Computed values

- SiHN(C(CH$_3$)(NCH(CH$_3$)$_2$))(CH(CH$_3$)$_2$) adsorbed on the Cu(111) surface: rev-vdW-DF2 shortest N-Cu distance (adsorbate N, surface Cu) 2.10 Å, shortest Si-Cu distance (adsorbate Si, surface Cu) 2.24 Å, shortest H-Cu distance (adsorbate H, surface Cu) 1.81 Å, longest carbon-carbon bond length in the adsorbate 1.53 Å, max. C-N bond length (adsorbate) 1.50 Å, r(N–Si) within the adsorbate 1.77 Å